First-principles data

Calculations on Br6K3Na2Tl (C2/m) with r²SCAN+rVV10 yield an electron DOS effective mass of 1.1 m_0, a N_C (300 K) of 2.9e+19 cm^-3, a spacing of the two lowest CBs of 0.52 eV, a hole effective mass of 2.5 m_0, a m_h* (DOS) of 3.0 m_0 and a 300 K effective density of valence-band states N_V of 1.3e+20 cm^-3.